Computed values

DFT-PBEsol run on amorphous Ti36Si24O40, melt-quenched (remark: its elements have begun to separate, so it may depend on the cell's size; a learned potential made the glass) finished: typical distance from Si to the nearest Si = 2.39 Å, typical distance from Si to the nearest Ti = 2.57 Å, typical distance from Si to the nearest O = 3.04 Å, typical distance from Ti to the nearest Ti = 2.91 Å, typical distance from Ti to the nearest O = 1.93 Å, typical distance from O to the nearest O = 2.52 Å